At the GFN1-xTB (tight binding) level, Si2C3 in C2/m (uniaxially strained by +2% along [100]) shows a hole effective mass (harmonic mean over directions) of 0.404 m_0, a strain energy E_s of 3.524 meV per atom and a tension-positive uniaxial stress of 3.981 GPa.